gaseous nBuSH, name: 1-butanethiol by G0W0@ωB97X-D3(BJ)//ωB97X-D3(BJ) (remark: not checked against measurements) => binding energy of occupied level 11 (counted from the highest, with levels of like energy grouped) 20.5 eV, binding energy of occupied level 12 (counted from the highest, with levels of like energy grouped) 22.2 eV, binding energy of occupied level 13 (counted from the highest, with levels of like energy grouped) 24.3 eV, binding energy of occupied level 14 (counted from the highest, with levels of like energy grouped) 25.6 eV
gaseous Si2HCl5, name: pentachlorodisilane by G0W0@ωB97X-D3(BJ)//ωB97X-D3(BJ) (remark: not checked against measurements) => binding energy of occupied level 11 (counted from the highest, with levels of like energy grouped) 25.6 eV, binding energy of occupied level 12 (counted from the highest, with levels of like energy grouped) 26.4 eV